Calculated properties

Q: What does r2SCAN give for La$_2$Cu$_4$Zn$_3$Ga in P$\bar{4}$m2?
A: The reflectance at a wavelength of 450 nm is 57 %, the reflectance at a wavelength of 550 nm is 66 %, the reflectance at a wavelength of 633 nm is 69 % and the reflectance at a wavelength of 650 nm is 70 %.